crystal & case & method & remark & result \\
\hline
the reaction AlI3* → AlI2* + I* on Al/Ir-terminated IrAl(110) precovered with 4.9 I per nm² & 1.02 nm² cell & rev-vdW-DF2 & - & TS Al···I distance (bond cleavage) 3.10 Å; modulus of the imaginary harmonic frequency of the transition structure on a rigid slab 30 1/cm; q$_{Bader}$(ads) at the TS 0.09 e; ΔE$_{ZPE}$‡ for the forward reaction -0.01 eV \\
elementary step AlH$_{3}$I* → AlH$_{3}$* + I* on D0₂₃-type ZrAl$_{3}$(110) with Al termination & - & rev-vdW-DF2 & - & TS Al···I distance (bond cleavage) 3.19 Å; modulus of the imaginary harmonic frequency of the transition structure on a rigid slab 33 1/cm; q$_{Bader}$(ads) at the TS -1.80 e; ΔE$_{ZPE}$‡ for the forward reaction -0.02 eV \\
the reaction AlI3* → AlI2* + I* on Al/Co-terminated CoAl(110) precovered with 6.6 CO per nm² & 0.91 nm² cell & rev-vdW-DF2 & the saddle has no imaginary mode on a rigid slab; the layer rearranges into a higher form than its reference, and a lower one may exist & TS Al···I distance (bond cleavage) 3.38 Å; q$_{Bader}$(ads) at the TS 0.46 e; ΔE$_{ZPE}$‡ for the forward reaction -0.01 eV \\